DFT results

Bis(ethylcyclopentadienyl)ruthenium adsorbed on bare noncrystalline HfO2 (lateral cell area: 1.19 nm²) was studied in HSE06-D3(BJ)//r2SCAN+rVV10 (remark: not checked against measurements; crowded by its periodic images; one patch of a glass that a learned potential made), where its molecular adsorption energy (negative if bound) equals -1.67 eV.